| crystal | system | theory | remark | result |
|---|---|---|---|---|
| hydroxyl-covered monoclinic HfO2(-111) with OH densities of 2.3 nm⁻² (terminal) and 2.3 nm⁻² (bridging) | Cl atom (bonded to Hf of the surface) of reacted SiCl2 (split into ClSi (on Hf and O) and Cl (on Hf)), coverage 0.76 per nm² | r2SCAN ΔSCF on r2SCAN+rVV10 geometries | its lab check passed, but had no case like this; other products may be lower | E_B(Cl 2p3/2) (adsorbate-free surface E_vac = 0, calibrated to one experimental line) 202.86 eV |
| Ir(111)-(2×2) with 0.25 ML of O in fcc sites | Cl atom (bonded to Si; one of 3 alike) of intact adsorbed SiCl4, coverage 0.98 per nm² | r2SCAN ΔSCF on r2SCAN+rVV10 geometries | its lab check passed, but had no case like this; at best metastable, as a reacted form is lower | E_B(Cl 2p3/2) (E_F = 0, calibrated to one experimental line) 200.12 eV |
| (10-10)-oriented β-Si3N4 with surface concentrations of 4.5 × 10¹⁴ NH2/cm² and 4.5 × 10¹⁴ NH/cm² | Cl atom (in Cl3Hf; bonded to Hf; accepting an H bond from N; one of 2 alike) of the adsorbed product of the step N-H* + HfCl4 → N-HfCl3* + HCl, coverage 0.76 per nm² | HSE06 ΔSCF on r2SCAN+rVV10 geometries | its lab check passed, but had no case like this; the product may have lower forms | E_B(Cl 2p3/2) (adsorbate-free surface E_vac = 0, calibrated to one experimental line) 202.99 eV |
| a-SiO2 (4.1 OH/nm²) | Cl atom (in C2H6ClSi; bonded to Si; accepting an H bond from O) of the adsorbed product of the step O-H* + SiMe3Cl → O-SiMe2Cl* + CH4, coverage 0.69 per nm² | PBEsol ΔSCF on r2SCAN+rVV10 geometries | its lab check passed, but had no case like this; one small patch, and a learned potential made the glass; the surface is metastable, as it has a lower form; the product may have lower forms | E_B(Cl 2p3/2) (adsorbate-free surface E_vac = 0, calibrated to one experimental line) 205.61 eV |
| bare NiSi(010), in the setting Pnma, whose b is the shortest axis | Cl atom (bonded to Si of the surface) of reacted SiHCl3 (split into Cl2HSi (on Ni and Si) and Cl (on Si)), coverage 0.89 per nm² | PBEsol ΔSCF on r2SCAN+rVV10 geometries | its lab check passed, but had no case like this; the thin slab distorts; the surface is metastable, as it has a lower form; other products may be lower | E_B(Cl 2p3/2) (E_F = 0, calibrated to one experimental line) 198.74 eV |
| bare (10-10) facet of hexagonal wurtzite ZnO | Cl atom (bonded to 3 Zn of the surface) of the adsorbed product of the step MoO2Cl* → MoO2* + Cl* (earlier: MoO2Cl2 dissociates at its bond to Cl), coverage 0.75 per nm² | PBEsol ΔSCF on r2SCAN+rVV10 geometries | its lab check passed, but had no case like this; the product may have lower forms | E_B(Cl 2p3/2) (adsorbate-free surface E_vac = 0, calibrated to one experimental line) 204.44 eV |
| clean a-InGaZnO4 slab | Cl atom (bonded to 2 Zn of the surface) of reacted HCl (split into Cl (on Zn) and H (on O)), coverage 0.86 per nm² | PBEsol ΔSCF on r2SCAN+rVV10 geometries | its lab check passed, but had no case like this; one small patch, and a learned potential made the glass; other products may be lower | E_B(Cl 2p3/2) (adsorbate-free surface E_vac = 0, calibrated to one experimental line) 204.54 eV |
| hydroxyl-covered hexagonal La2O3(0001) bearing 10.0 OH groups per square nanometer | Cl atom (in Cl3Hf; bonded to Hf, and to La of the surface; accepting 2 H bonds from O; one of 2 alike) of the adsorbed product of the step O-H* + HfCl4 → O-HfCl3* + HCl, coverage 0.83 per nm² | PBEsol ΔSCF on r2SCAN+rVV10 geometries | its lab check passed, but had no case like this; one of several forms of this termination; the surface is metastable, as it has a lower form; the product may have lower forms; a little less sure, as it converged slowly | E_B(Cl 2p3/2) (adsorbate-free surface E_vac = 0, calibrated to one experimental line) 202.33 eV |
| clean TiN(100) | Cl atom (in Cl4Mo; bonded to Mo, and to Ti of the surface; one of 4 alike) of the adsorbed product of the step MoCl5 → MoCl4* + Cl*, coverage 0.86 per nm² | r2SCAN ΔSCF on r2SCAN+rVV10 geometries | its lab check passed, but had no case like this; the product may have lower forms | E_B(Cl 2p3/2) (E_F = 0, calibrated to one experimental line) 199.00 eV |
| clean MgO(100) | Cl atom (bonded to Mg of the surface) of reacted SiMe3Cl (split into C3H9Si (on O) and Cl (on Mg)), coverage 0.71 per nm² | r2SCAN ΔSCF on r2SCAN+rVV10 geometries | its lab check passed, but had no case like this; other products may be lower | E_B(Cl 2p3/2) (adsorbate-free surface E_vac = 0, calibrated to one experimental line) 201.14 eV |
| Ru(0001) surface with a 1/4 ML p(2×2) oxygen adlayer in hcp hollow sites | Cl atom (in Cl3Hf; bonded to Hf) of the adsorbed product of the step HfCl4 → HfCl3* + Cl*, coverage 0.99 per nm² | r2SCAN ΔSCF on r2SCAN+rVV10 geometries | its lab check passed, but had no case like this; the product may have lower forms | E_B(Cl 2p3/2) (E_F = 0, calibrated to one experimental line) 198.08 eV |
| fluorine-passivated Si(100)-2×1 surface with a single F on every dimer atom | Cl atom (in CH3AlCl; bonded to Al) of reacted AlMe2Cl (split into CH3AlClF (with F from the slab, on F) and CH3 (on Si)), coverage 0.85 per nm² | HSE06 ΔSCF on r2SCAN+rVV10 geometries | its lab check passed, but had no case like this; other products may be lower | E_B(Cl 2p3/2) (adsorbate-free surface E_vac = 0, calibrated to one experimental line) 204.96 eV |
| bare Cu(111) | Cl atom (bonded to 3 Cu of the surface; one of 2 alike) of reacted GeCl2 (split into Ge (on Cu) and 2 × Cl (on Cu)), coverage 1.14 per nm² | r2SCAN ΔSCF on r2SCAN+rVV10 geometries | its lab check passed, but had no case like this; other products may be lower | E_B(Cl 2p3/2) (E_F = 0, calibrated to one experimental line) 198.28 eV |
| clean (001)-oriented C54 TiSi2 surface | Cl atom (in C2H6AlCl; bonded to Al, and to Ti of the surface) of reacted AlMe2Cl (inserted into a surface bond), coverage 0.64 per nm² | RPBE ΔSCF on r2SCAN+rVV10 geometries | its lab check passed, but had no case like this; the thin slab distorts; the surface is metastable, as it has a lower form; other products may be lower | E_B(Cl 2p3/2) (E_F = 0, calibrated to one experimental line) 199.14 eV |
| Mo(110), with half a layer of O in threefold hollows (2×1) | Cl atom (bonded to 3 Mo of the surface) of the adsorbed product of the step TiCl4 → TiCl3* + Cl*, coverage 0.89 per nm² | RPBE ΔSCF on r2SCAN+rVV10 geometries | its lab check passed, but had no case like this; the product may have lower forms | E_B(Cl 2p3/2) (E_F = 0, calibrated to one experimental line) 198.88 eV |
| clean a-Al2O3 slab | Cl atom (bonded to Al of the surface; one of 2 alike) of reacted SiCl4 (split into Cl2Si (on O) and 2 × Cl (on Al)), coverage 0.90 per nm² | PBEsol ΔSCF on r2SCAN+rVV10 geometries | its lab check passed, but had no case like this; one small patch, and a learned potential made the glass; other products may be lower | E_B(Cl 2p3/2) (adsorbate-free surface E_vac = 0, calibrated to one experimental line) 204.46 eV |
| bare W(110) | Cl atom (in ClSi; bonded to Si) of reacted Si2Cl6 (split into ClSi (on W), Cl2Si (on W) and 3 × Cl (on W)), coverage 0.88 per nm² | RPBE ΔSCF on r2SCAN+rVV10 geometries | its lab check passed, but had no case like this; other products may be lower | E_B(Cl 2p3/2) (E_F = 0, calibrated to one experimental line) 199.03 eV |
| hydroxylated monoclinic ZrO2(-111), with 4.5 bridging OH per nm² | Cl atom (bonded to Zr of the surface; accepting an H bond from O) of reacted Si(nPr)Cl3 (split into C3H7Cl2Si (on O and Zr) and Cl (on Zr)), coverage 0.75 per nm² | HSE06 ΔSCF on r2SCAN+rVV10 geometries | its lab check passed, but had no case like this; other products may be lower | E_B(Cl 2p3/2) (adsorbate-free surface E_vac = 0, calibrated to one experimental line) 202.29 eV |
| bare AlN(10-10) | Cl atom (bonded to Si, and to Al of the surface) of intact adsorbed SiMe3Cl, coverage 1.08 per nm² | HSE06 ΔSCF on r2SCAN+rVV10 geometries | its lab check passed, but had no case like this; at best metastable, as a reacted form is lower | E_B(Cl 2p3/2) (adsorbate-free surface E_vac = 0, calibrated to one experimental line) 205.68 eV |
| clean (111) surface of rhodium | Cl atom (in Cl3Si; bonded to Si, and to Rh of the surface; one of 2 alike) of reacted SiCl4 (split into Cl3Si (on Rh) and Cl (on Rh)), coverage 1.01 per nm² | r2SCAN ΔSCF on r2SCAN+rVV10 geometries | its lab check passed, but had no case like this; other products may be lower | E_B(Cl 2p3/2) (E_F = 0, calibrated to one experimental line) 199.09 eV |
| bare Al(111) | Cl atom (bonded to Al, and to Al of the surface; one of 2 alike) of intact adsorbed AlCl3, coverage 0.91 per nm² | r2SCAN ΔSCF on r2SCAN+rVV10 geometries | its lab check passed, but had no case like this | E_B(Cl 2p3/2) (E_F = 0, calibrated to one experimental line) 199.23 eV |
| bare RuAl(110) | Cl atom (bonded to Al and 2 Ru of the surface) of reacted BCl3 (split into BCl2 (on Ru) and Cl (on Al and Ru)), coverage 1.00 per nm² | RPBE ΔSCF on r2SCAN+rVV10 geometries | its lab check passed, but had no case like this; other products may be lower | E_B(Cl 2p3/2) (E_F = 0, calibrated to one experimental line) 198.91 eV |
| clean (0001) surface of cobalt | Cl atom (bonded to 3 Co of the surface; one of 2 alike) of reacted MoOCl4 (split into Cl2MoO (on Co) and 2 × Cl (on Co)), coverage 1.19 per nm² | PBEsol ΔSCF on r2SCAN+rVV10 geometries | its lab check passed, but had no case like this; other products may be lower | E_B(Cl 2p3/2) (E_F = 0, calibrated to one experimental line) 198.63 eV |
| gaseous chlorodiethylaluminium (AlEt2Cl) | Cl atom (bonded to Al), isolated molecule | RPBE ΔSCF on r2SCAN+rVV10 geometries | its lab check passed, but lacked some of these elements | E_B(Cl 2p3/2) (E_vac = 0, calibrated to one experimental line) 205.17 eV; Cl 2p3/2 core-electron binding energy shift (ΔCEBE) relative to Cl bound to H in an isolated HCl molecule -2.22 eV |
| fully H-covered 4H-SiC(0001) (one adatom on each surface Si site) | Cl atom (in ClMoO2; bonded to Mo) of the adsorbed product of the step Si-H* + MoO2Cl2 → Si-MoO2Cl* + HCl, coverage 1.02 per nm² | PBEsol ΔSCF on r2SCAN+rVV10 geometries | its lab check passed, but had no case like this; the product may have lower forms | E_B(Cl 2p3/2) (adsorbate-free surface E_vac = 0, calibrated to one experimental line) 204.49 eV |